Computed values

Within MACE-MPA-0 (machine-learned potential), ZnHg3Te4 (P-43m) is found to have a volume of 35.2 A^3/atom.
A neutral As vacancy (V(As)) (site 2 of 5) in Ga7PAs5Sb (Cm) (42-atom cell, μi = μi(pure element)) was studied in LDA (remark: doubtful: it includes the strain energy of another functional's geometry), where its defect formation enthalpy ΔHf equals 3.44 eV.
the Cr-Co-Ni compound Cr16CoNi (C2/m) was studied in MEAM (force field), where its speed of sound (shear waves, polycrystal) equals 3.900 km/s and its Debye temperature derived from elastic moduli equals 566.5 K.
The (110) surface of Co3Al (Fm-3m) (4.0 Å film) was studied in HSE (remark: doubtful), where its vacuum work function equals 4.33 eV.
Ge substituting for C (site 1 of 3) in 6H-SiC (P63mc) (16.7% Ge) was studied in r²SCAN, where its unit-cell edge length a equals 3.104 Å, its c equals 16.52 Å, its average nearest-neighbor distance at the 4-coordinate dopant site equals 2.395 Å and its change in cell volume per atom equals 11.19 %.
arsenopyrite-type FeAsTe(100) surface (11.2-Å-thick slab) was studied in GGA-PBEsol, where its surface energy γ equals 1.00 J/m^2.
Within r²SCAN+D3(BJ)+SOC, TaNb2Si2 (tantalum niobium silicide) (P4/mbm) is found to have a N(E) within ~0.4 eV of EF of 0.498 states/eV per atom.
The (100) surface of Sc2Pt5Zn (Pbam) (8.3 Å film) was studied in HSE, where its theoretical electronic band gap equals 0.00 eV.
Within r²SCAN, Na incorporated on the K sublattice (Na(K)) in KCuC2 (potassium copper carbide) (P4_2/mmc) (on 1 of 8 sublattice sites) is found to have a unit-cell edge length a of 4.882 Å, a c of 7.338 Å, an average nearest-neighbor distance at the 8-coordinate dopant site of 2.919 Å and a change in cell volume per atom of -2.981 %.
W incorporated on the Ta sublattice (W(Ta)) in Ta-Ru-Co compound Ta2RuCo5 (Cmmm) (on 1 of 8 sublattice sites) was studied in OFR2, where its N(E) within ~0.4 eV of EF equals 0.999 states/eV per atom.
Within LDA, the (11-20) surface plane of Cr2AlC (chromium aluminum carbide) (R-3m) (4.2-Å-thick slab) is found to have a magnetic moment of 1.00 μB/atom.
The (100) surface plane of Fe-Co compound Fe7Co (I4/mmm) (7.9-Å-thick slab) was studied in HSE (remark: doubtful: it includes the strain energy of another functional's geometry), where its surface energy γ equals 2.25 J/m^2.